Simulation summary

Task: estimate the WC result for CuAu-type PtNi (at 16 GPa).
Answer: electronic DOS in a window of about ±0.2 eV centered on the Fermi energy 1.771 states/eV per atom

Q: What does PBE+D3(BJ) give for TiReSe4 (P-6m2)?
A: The electronic DOS in a window of about ±0.2 eV centered on the Fermi energy is 0.642 states/eV per atom, the spin polarization ratio near the Fermi energy is 25.57 % and the maximum local spin moment is 0.410 Bohr magnetons.